First-principles data

crystal	system	theory	remark	result
gaseous GeH2(SiH3)	name: dihydrido(silyl)germanium	CCSD(T)//ωB97X-D3(BJ)	not checked against measurements	ionisation energy (vertical) 8.20 eV; adiabatic ionization energy 7.51 eV; EA (vertical) 1.26 eV; AEA 1.98 eV; vertical detachment energy (VDE) of the anion 2.66 eV
gaseous TiF4(OH2)	name: aquatetrafluorotitanium	PBE0-D3(BJ)//ωB97X-D3(BJ)	not checked against measurements	ionisation energy (vertical) 13.26 eV; EA (vertical) 0.45 eV; adiabatic electron affinity (optimised anion fragmented but still loosely held together) 1.62 eV; vertical detachment energy of the anion (weakly bound fragments) 3.15 eV
gaseous HfO(OH)2	name: dihydroxooxohafnium	PBE0-D3(BJ)//ωB97X-D3(BJ)	not checked against measurements	ionisation energy (vertical) 10.09 eV; adiabatic ionization energy 9.01 eV; EA (vertical) 1.29 eV; AEA 1.40 eV; vertical detachment energy (VDE) of the anion 1.53 eV
gaseous 4-NCC6H4NH2	name: 4-aminobenzonitrile	B2GP-PLYP-D3(BJ)//ωB97X-D3(BJ)	spin-contaminated	ionisation energy (vertical) 8.49 eV; adiabatic ionization energy 8.27 eV
gaseous AsCl2(NEtMe)	name: dichloro(ethylmethylamino)arsine	ωB97M-V//ωB97X-D3(BJ)	not checked against measurements	ionisation energy (vertical) 9.05 eV; AEA 1.32 eV; vertical detachment energy (VDE) of the anion 3.20 eV
gaseous Pt(PF3)2	name: bis(trifluorophosphine)platinum	ωB97M-V//ωB97X-D3(BJ)	not checked against measurements	ionisation energy (vertical) 9.08 eV; adiabatic ionization energy 8.39 eV; EA (vertical) 0.66 eV; AEA 1.05 eV; vertical detachment energy (VDE) of the anion 1.36 eV
gaseous PbF2	name: lead difluoride	B2GP-PLYP-D3(BJ)//ωB97X-D3(BJ)	not checked against measurements	ionisation energy (vertical) 11.80 eV; adiabatic ionization energy 11.56 eV; EA (vertical) 1.07 eV; AEA 1.25 eV; vertical detachment energy (VDE) of the anion 1.39 eV
gaseous TiF2(OH)	name: difluoro(hydroxo)titanium	r²SCAN-D4//ωB97X-D3(BJ)	not checked against measurements	ionisation energy (vertical) 8.66 eV; adiabatic ionization energy 8.32 eV; EA (vertical) 0.39 eV; AEA 0.58 eV; vertical detachment energy (VDE) of the anion 0.95 eV
gaseous Zr(CF3)(OMe)3	name: trimethoxo(trifluoromethyl)zirconium	B2GP-PLYP-D3(BJ)//ωB97X-D3(BJ)	not checked against measurements	ionisation energy (vertical) 9.85 eV; IE_ad (rearranged cation structure) 8.69 eV; AEA 0.18 eV; vertical detachment energy (VDE) of the anion 1.26 eV
gaseous TiBr4	name: titanium tetrabromide	ωB97M-V//ωB97X-D3(BJ)	-	ionisation energy (vertical) 10.66 eV
gaseous Sn(NCO)4	name: tetrakis(isocyanato)tin	B2GP-PLYP-D3(BJ)//ωB97X-D3(BJ)	not checked against measurements	ionisation energy (vertical) 11.72 eV; adiabatic ionization energy 10.97 eV; EA (vertical) 0.80 eV; AEA 2.57 eV; vertical detachment energy (VDE) of the anion 4.24 eV
gaseous tBuCHO	name: 2,2-dimethylpropanal	PBE0-D3(BJ)//ωB97X-D3(BJ)	-	ionisation energy (vertical) 9.47 eV; adiabatic ionization energy 9.19 eV
gaseous ZrMe	name: methylzirconium	B2GP-PLYP-D3(BJ)//ωB97X-D3(BJ)	not checked against measurements; a ground state's spin is unsure; spin-contaminated	ionisation energy (vertical) 6.10 eV; adiabatic ionization energy 6.08 eV; EA (vertical) 0.54 eV; AEA 0.60 eV
gaseous BHBr2	name: dibromoborane	B2GP-PLYP-D3(BJ)//ωB97X-D3(BJ)	-	ionisation energy (vertical) 10.84 eV; adiabatic ionization energy 10.48 eV
gaseous Rh(iPr-amd)(CO)	name: carbonyl(N,N'-diisopropylacetamidinato)rhodium	ωB97M-V//ωB97X-D3(BJ)	not checked against measurements	ionisation energy (vertical) 7.01 eV; adiabatic ionization energy 6.69 eV; EA (vertical) 0.60 eV; AEA 1.14 eV
gaseous HfCl4(AsH3)	name: (arsine)tetrachlorohafnium	PBE0-D3(BJ)//ωB97X-D3(BJ)	not checked against measurements	ionisation energy (vertical) 10.12 eV; adiabatic ionization energy 9.42 eV; EA (vertical) 0.65 eV; AEA 1.09 eV; vertical detachment energy (VDE) of the anion 1.85 eV
gaseous Ca(O2CH)	name: (formato)calcium	r²SCAN-D4//ωB97X-D3(BJ)	not checked against measurements	ionisation energy (vertical) 5.51 eV; adiabatic ionization energy 5.39 eV; EA (vertical) 0.63 eV; AEA 0.67 eV; vertical detachment energy (VDE) of the anion 0.74 eV
gaseous Al(NH3)	name: amminealuminium	PBE0-D3(BJ)//ωB97X-D3(BJ)	not checked against measurements; a structure keeps a stray imaginary mode	ionisation energy (vertical) 5.04 eV; adiabatic ionization energy 5.07 eV; adiabatic electron affinity (optimised anion fragmented but still loosely held together) 0.17 eV
gaseous Sn(O)Me2	name: dimethyloxotin	B2GP-PLYP-D3(BJ)//ωB97X-D3(BJ)	not checked against measurements	ionisation energy (vertical) 8.72 eV; AEA 1.08 eV; vertical detachment energy (VDE) of the anion 2.32 eV
gaseous MoF4(NH2)	name: amidotetrafluoromolybdenum	CCSD(T)//ωB97X-D3(BJ)	not checked against measurements; a large triples correction	ionisation energy (vertical) 9.72 eV
gaseous AlCl2(OMe)	name: dichloro(methoxo)aluminium	ωB97M-V//ωB97X-D3(BJ)	not checked against measurements	ionisation energy (vertical) 11.09 eV; adiabatic ionization energy 10.27 eV; AEA 0.80 eV; vertical detachment energy (VDE) of the anion 2.28 eV
gaseous FeF2(CO)2	name: dicarbonyldifluoroiron	ωB97M-V//ωB97X-D3(BJ)	not checked against measurements	ionisation energy (vertical) 9.52 eV
gaseous GaCl(OMe)	name: chloro(methoxo)gallium	B2GP-PLYP-D3(BJ)//ωB97X-D3(BJ)	not checked against measurements	ionisation energy (vertical) 8.75 eV; adiabatic ionization energy 7.71 eV; EA (vertical) 1.95 eV; AEA 2.63 eV; vertical detachment energy (VDE) of the anion 3.24 eV
gaseous IrOF4	name: tetrafluorooxoiridium	PBE0-D3(BJ)//ωB97X-D3(BJ)	not checked against measurements	ionisation energy (vertical) 11.89 eV; adiabatic ionization energy 11.39 eV; EA (vertical) 3.72 eV; AEA 4.43 eV; vertical detachment energy (VDE) of the anion 4.87 eV